First-principles data

Compound  Symmetry  Functional  Result
PdLaAs  P6$_{3}$/mmc, No. 194  r²SCAN  EFG V$_{zz}$ (La) -0.21 ×10²¹ V/m²; quadrupole asymmetry parameter for lanthanum 0.00; La quadrupolar coupling constant C$_{Q}$ (absolute value) 1.04 MHz; highest NQR transition frequency for La 0.223 MHz; EFG V$_{zz}$ (As) -8.33 ×10²¹ V/m²; quadrupole asymmetry parameter for arsenic 0.00
CaCuP  P-6m2  r²SCAN  EFG V$_{zz}$ (Ca) -0.89 ×10²¹ V/m²; quadrupole asymmetry parameter for calcium 0.00; Ca quadrupolar coupling constant C$_{Q}$ (absolute value) 0.879 MHz; highest NQR transition frequency for Ca 0.188 MHz; EFG V$_{zz}$ (Cu) 10.8 ×10²¹ V/m²; quadrupole asymmetry parameter for copper 0.00
AuIBr  P-1  r²SCAN+rVV10  EFG V$_{zz}$ (I) -69.3 ×10²¹ V/m²; quadrupole asymmetry parameter for iodine 0.21; I quadrupolar coupling constant C$_{Q}$ (absolute value) 1153 MHz; highest NQR transition frequency for I 343 MHz; EFG V$_{zz}$ (Br) 33.7 ×10²¹ V/m²; quadrupole asymmetry parameter for bromine 0.96
Cm(OH)$_{2}$Br  P2$_{1}$/m, No. 11  r²SCAN  EFG V$_{zz}$ (Br) 7.97 ×10²¹ V/m²; quadrupole asymmetry parameter for bromine 0.63; Br quadrupolar coupling constant C$_{Q}$ (absolute value) 59.5 MHz; highest NQR transition frequency for Br 31.6 MHz
FePbBrCl$_{4}$  P$\bar{1}$, No. 2  r²SCAN+U+rVV10  EFG V$_{zz}$ (Pb) 26.6 ×10²¹ V/m²; quadrupole asymmetry parameter for lead 0.67; EFG V$_{zz}$ (Fe) 5.09 ×10²¹ V/m²; quadrupole asymmetry parameter for iron 0.75; EFG V$_{zz}$ (Br) -19.6 ×10²¹ V/m²; quadrupole asymmetry parameter for bromine 0.38
IrFe  Pnma, No. 62  r²SCAN  EFG V$_{zz}$ (Fe) 1.17 ×10²¹ V/m²; quadrupole asymmetry parameter for iron 0.63
ScZr2InN  P4/mmm  r²SCAN  EFG V$_{zz}$ (N) 1.00 ×10²¹ V/m²; quadrupole asymmetry parameter for nitrogen 0.00; N quadrupolar coupling constant C$_{Q}$ (absolute value) 0.494 MHz; highest NQR transition frequency for N 0.370 MHz
Hg$_{3}$(SO$_{4}$)$_{2}$(OH)$_{2}$·H$_{2}$O  C2/c, No. 15  r²SCAN+rVV10  EFG V$_{zz}$ (S) 3.41 ×10²¹ V/m²; quadrupole asymmetry parameter for sulfur 0.13; S quadrupolar coupling constant C$_{Q}$ (absolute value) 5.72 MHz; highest NQR transition frequency for S 2.87 MHz